When a Cl–N defect pair (ClO–NO) in sapphire (Al$_{2}$O$_{3}$) (lowest-energy configuration for each charge state) is calculated with DFT-r2SCAN (remark: its two charges lie on unlike sites or axes; not checked against measurements), the transition level above valence band (+1/0) is 1.91 eV, the pressure coefficient of the transition level's height above the valence band (+1/0) is 1 meV/GPa and the pressure coefficient of the transition level's depth below the conduction band (+1/0) is 48 meV/GPa.

When Sc on a lattice site (ScC) in cubic C (Fd$\bar{3}$m) (charge 0, spin 1/2, about Cs symmetry, nucleus: Sc with 12 C at 1.86 to 2.64 Å, part of the defect, 1.86 Å from the atom with the most spin) is calculated with r2SCAN on HSE06 geometries (remark: transition-metal guests' couplings missed their lab check; the orbital term is left out, and may be large), the isotropic ⁴⁵Sc hyperfine coupling a is 8.98 MHz and the axial ⁴⁵Sc hyperfine coupling b (A∥ = a + 2b) is 61.0 MHz.

We ran DFT-HSE06 on a La–N defect pair (LaHf–NO) in ferroelectric orthorhombic HfO$_{2}$ (lowest-energy configuration for each charge state) (remark: not checked against measurements) and found that its relaxation volume (charge +2, Fermi level at the valence band top) is 15.8 Å³, its relaxation volume (charge +2, Fermi level at the conduction band bottom) is 18.6 Å³, its slope of the formation energy with tensile biaxial strain in the (001) plane (charge +2, Fermi level at the valence band top) is -209 meV/% and its slope of the formation energy with tensile strain under uniaxial stress along [100] (charge +2, Fermi level at the valence band top) is -128 meV/%.

When Be migration by the vacancy mechanism in NbN (P-6m2) (on N's site, paired with a vacancy of N) is calculated with optB86b-vdW on r2SCAN geometries (remark: not checked against measurements), the solute-vacancy binding energy (positive if they attract) is 0.42 eV.

We ran DFT-r2SCAN on migration of the F interstitial in hexagonal TiB$_{2}$ (P6/mmm) (at the top of the highest barrier on the 3D diffusion pathway, 2 B neighboring F) and found that its shortest F-B distance is 1.44 Å, its distance of F from the nearest ideal B site is 0.97 Å and its length of F's hop is 2.55 Å.

We ran PBEsol on HSE06 geometries on a F–Y defect pair (FO–YZr) in HfZrO$_{4}$ (Pc) (polar orthorhombic phase, Hf and Zr in alternate (001) planes, charge -1, spin 1/2, on the O site with 1 Hf and 2 Zr at a mean 2.11 Å, about C1 symmetry, nucleus: Zr with 7 O at 2.07 to 2.22 Å, 3.33 Å from the atom with the most spin) (remark: this charge is never the stable one) and found that its net spin on the atom (in its Voronoi cell) is 0.123 electrons.

We ran CCSD(T)//ωB97X-D3(BJ) on the gas-phase ion-pair formation e⁻ + TiF4(CO) → TiF4⁻ + CO⁺ + e⁻ (remark: not checked against measurements) and found that its thermochemical threshold energy at 0 K is 12.49 eV.

When a C atom (in a molecule with no bond to the surface; bonded to H, C and N; 0.2 Å above the adsorbate-free surface's top heavy atom) of intact adsorbed imidazole on α-cristobalite SiO2(101) with 2.4 OSiMe3 and 2.4 OH per nm² (coverage 0.61 per nm²) is calculated with r2SCAN on r2SCAN+rVV10 geometries (remark: one of several forms of this termination), the Bader charge of C (ground state) is 0.54 e, the Bader charge of C (with the core hole, counting its charge) is -0.76 e and the adsorbate's gain of Bader electrons with the core hole (which overstates the charge transfer) is 0.09.